Simulation summary

DFT (PBEsol) run on MoRu₃ (Cmcm) finished: mean density of states in a window of roughly ±0.4 eV centred on EF = 0.961 states/eV per atom
TM run on Mg₄Sn₃ (Immm) finished: mean density of states in a window of roughly ±0.4 eV centred on EF = 0.415 states/eV per atom
r2SCAN meta-GGA run on Pt₃NiAl₄ (P4/mmm) finished: mean density of states in a window of roughly ±0.4 eV centred on EF = 0.357 states/eV per atom
optB88-vdW run on Zr₂In₉ (P3̄m1) finished: mean density of states in a window of roughly ±0.4 eV centred on EF = 0.456 states/eV per atom